First-principles data

Compound, Case, Functional, Remark, Result
gaseous Co(C2H4), name: (ethylene)cobalt, binary-encounter-Bethe (BEB) theory on G0W0 levels//ωB97X-D3(BJ), not checked against measurements; a ground state's spin is unsure; spin-contaminated, σ_max (total electron-impact ionization) 10.7 Å²; electron energy at the peak of the ionisation cross section 82 eV
gaseous In(NCO), name: (isocyanato)indium, binary-encounter-Bethe (BEB) theory on G0W0 levels//ωB97X-D3(BJ), this method missed its lab check, σ_max (total electron-impact ionization) 9.26 Å²
gaseous MnCp(CO)2(OH2), name: aquadicarbonyl(cyclopentadienyl)manganese, binary-encounter-Bethe (BEB) theory on G0W0 levels//ωB97X-D3(BJ), not checked against measurements, σ_max (total electron-impact ionization) 25.7 Å²; electron energy at the peak of the ionisation cross section 84 eV
gaseous GaH(OtBu), name: (tert-butoxo)hydridogallium, binary-encounter-Bethe (BEB) theory on G0W0 levels//ωB97X-D3(BJ), this method missed its lab check, σ_max (total electron-impact ionization) 17.1 Å²